crystal & symmetry & method & N(E$_F$) [per eV per atom] \\
\hline
monoclinic Sn$_4$As$_3$Se & C2/m, No. 12 & r²SCAN+rVV10 & 0.45 \\
hexagonal Zr$_4$C$_2$BiS & P$\bar{6}$m2, No. 187 & DFT-r2SCAN & 0.31 \\
cubic Np$_3$As$_4$ & I$\bar{4}$3d, No. 220 & DFT-r2SCAN & 0.70 \\
tetragonal Ga$_2$PtY$_5$ & I4/mcm, No. 140 & DFT-r2SCAN & 0.77 \\
trigonal Al$_2$Pt$_3$PdLa$_2$ & P3m1, No. 156 & DFT-r2SCAN & 0.46 \\
Ca2IrCuAl4 & Amm2 & DFT-r2SCAN & 0.38 \\
RhB & P63/mmc & DFT-r2SCAN & 0.13 \\
orthorhombic CoY & Pnma, No. 62 & DFT-r2SCAN & 0.57 \\
orthorhombic GaZn$_3$La$_2$ & Fmmm, No. 69 & DFT-r2SCAN & 0.67 \\
tetragonal AuNbZr & P4/nmm, No. 129 & DFT-r2SCAN & 0.80 \\
hexagonal Ti$_4$GaN$_3$ & P6$_3$/mmc, No. 194 & DFT-r2SCAN & 0.17 \\
orthorhombic W$_3$Ta$_3$B$_4$ & Amm2, No. 38 & DFT-r2SCAN & 0.31 \\